Computed values

Within TASK on r2SCAN geometries, BN in the cubic F-43m structure with 1.56% of the B atoms replaced by C (1.3×10²¹ cm⁻³) (neutral dopants in a periodic supercell, lattice constants fixed at the undoped r2SCAN values, 3m site symmetry, without SOC) (remark: not checked against measurements) is found to have a mean energy of the minority-spin C p level in the conduction band (above the valence band edge) of 5.63 eV, a bottom of the minority-spin C p level in the conduction band (above the valence band edge) of 5.45 eV, a top of the minority-spin C p level in the conduction band (above the valence band edge) of 5.79 eV, a filling of the minority-spin C p level in the conduction band of 0.0 % and a share on C of the minority-spin C p level in the conduction band of 36 %.